compound & system & theory & remark & result \\
\hline
an O vacancy near the interface of HfO2/SiO2 on Si(001) & 0.9 Å into the amorphous HfO2 from interface 3, the second interface of SiO2 with HfO2, at a site bonded to 2 Hf + 1 Si & r2SCAN meta-GGA & one site in one model; one charge is only metastable; the same calculation in HSE06 missed its lab check & transition level above valence band of Si (+1/0) -0.49 eV \\
Si vacancy with added 3 H near the interface of Si$_2$N$_2$O on Si(001) & at a depth of 3.5 Å in the Si from interface 1 & HISS & one site in one model; includes a wider rearrangement of the stack; an unsure charge correction; a broken-symmetry spin state; the same calculation in HSE06 missed its lab check & transition level above valence band of Si (+1/0) 1.23 eV \\
V_O defect in the interface region of SiO$_2$ on Si(001) & at a depth of 3.1 Å in amorphous SiO$_2$ from interface 2, 2-fold coordinated by Si & r2SCAN meta-GGA & one site in one model; one charge is only metastable; the carrier is trapped on other atoms nearby; its rebonding leaves an atom further out short of a bond; the defect moves or rebonds away from this site; the same calculation in HSE06 missed its lab check & transition level above valence band of Si (+1/0) -1.43 eV \\
silicon vacancy close to the Si(001)/HfO$_2$ interface & 4.6 Å into the Si from interface 2, the lower (001) face of Si against HfO2, at a site bonded to 4 Si & HSE06 hybrid DFT & one site in one model; a nearby site is lower; a lower state of another sort isn't counted; the defect moves or rebonds away from this site; not converged with the cell's size; this method missed its lab check & transition level above valence band of Si (0/-1) 0.91 eV; transition level below conduction band of Si (0/-1) 0.21 eV; transition level above valence band of amorphous HfO2 (0/-1) 3.73 eV; transition level below conduction band of amorphous HfO2 (0/-1) 1.82 eV; transition level above valence band of Si (-1/-2) 0.98 eV; transition level below conduction band of Si (-1/-2) 0.15 eV \\
near-interface P–H complex (P on the Si site) in Si$_3$N$_4$/Si(001) & at a depth of 1.2 Å in the Si from interface 1 & HSE06 hybrid DFT & one site in one model; one charge is only metastable; this method missed its lab check & transition level above valence band of Si (+1/0) -0.02 eV \\